PW91 run on wurtzite AlN, -2.25% equibiaxial strain in (0001), other strain components zero finished: harmonic average of the effective mass of holes over crystal directions = 0.807 m₀
r²SCAN+D4 run on B2PSb [R3m], -1.5% uniaxial strain along [0001] finished: harmonic average of the effective mass of holes over crystal directions = 0.239 m₀, energy relative to the unstrained structure = 3.478 meV per atom, uniaxial stress (tension positive) = -5.017 GPa
DFT (PBE) run on zinc-blende AlP [F-43m], [001] axis strained uniaxially by +2% finished: harmonic average of the effective mass of holes over crystal directions = 0.344 m₀, energy relative to the unstrained structure = 2.252 meV per atom, uniaxial stress (tension positive) = 1.781 GPa
AM05 run on CsK2P [Fm-3m] (remark: doubtful) finished: harmonic average of the effective mass of holes over crystal directions = 0.828 m₀
GLLB-SC run on ilmenite-type MgGeO3 [R-3], at 12 GPa (remark: doubtful) finished: harmonic average of the effective mass of holes over crystal directions = 2.208 m₀
DFT (LDA) run on vacancy-ordered double perovskite Cs2SnCl6, (001) in-plane biaxial strain of +1% (remark: doubtful) finished: harmonic average of the effective mass of holes over crystal directions = 1.776 m₀
DFT (r2SCAN) run on InAlN2 [R-3m] (remark: doubtful) finished: harmonic average of the effective mass of holes over crystal directions = 0.703 m₀
DFT (LDA) run on RbKTe [F-43m] (remark: doubtful) finished: harmonic average of the effective mass of holes over crystal directions = 2.031 m₀
GLLB-SC run on CaCAs2 [R-3m] finished: harmonic average of the effective mass of holes over crystal directions = 0.288 m₀
mBJ run on KMgH3 [Pm-3m] finished: harmonic average of the effective mass of holes over crystal directions = 1.121 m₀
AM05 run on half-Heusler ScNiSb, (111) in-plane biaxial strain of +0.5% finished: harmonic average of the effective mass of holes over crystal directions = 0.360 m₀
DFT (PBE) run on ScYGaN3 [P3m1] finished: harmonic average of the effective mass of holes over crystal directions = 0.628 m₀
rSCAN run on CuAu-type InGaP2 finished: harmonic average of the effective mass of holes over crystal directions = 0.197 m₀
DFT (PBEsol) run on AlB2N2P [I-4m2], (001) in-plane biaxial strain of +1.2% finished: harmonic average of the effective mass of holes over crystal directions = 0.384 m₀, Voigt–Reuss–Hill shear modulus = 161.4 GPa, Hill Young's modulus EH = 383.1 GPa, elastic stiffness constant C11 = 443.5 GPa, elastic stiffness constant C12 = 29.47 GPa
GLLB-SC run on tetragonal rutile SnO2, at p = 3 GPa finished: harmonic average of the effective mass of holes over crystal directions = 1.625 m₀
DFT (PBE) run on 3C-SiC [F-43m], +5.4% shear strain between [001] and [110] finished: harmonic average of the effective mass of holes over crystal directions = 0.525 m₀; vs experiment: unstrained SiC (3C, F-43m): hole mass = 0.45 m_e